Calculated properties

formula, case, functional, remark, oxygen K-edge photoabsorption onset (defined by σ reaching 0.25 Mb) [eV], center of mass of the O K-edge XAS spectrum between 528 and 548 eV [eV], O K-edge XANES peak energy (peak 1 of 3) [eV], energy of the 2nd of 3 peaks in the O K-edge XANES [eV], O K-edge XANES peak position (peak 3 of 3) [eV]
am-InGaZnO4, "O atom (neighbours Ga at 1.80 Å (which has 4 O), Zn at 1.93 Å (4 O), In at 2.09 Å (5 O)), quenched sample #1, defects: none, rearranged to lower energy, broadening: 1 eV, energy calibration: measured ZnO peak", LAK with a full core hole on r2SCAN geometries, such values missed their lab check; a learned potential made the glass, 531.80, 538.68, 534.9, 537.7, 545.2